[our DFT code (PBEsol)] C: diamond with 1 C and 3 H added, in charge state +1, structure eecf07: energy relative to the starting structure = -0.14 eV
[VASP (PBE)] 1-micrometre layer of AlGaAs2 containing 1 × 10¹⁵ dopant atoms per cubic centimetre: breakdown voltage VB = 33.0 V, tunneling current density at breakdown (log10) = -9.02 A/cm², electron-initiated impact ionisation threshold = 2.54 eV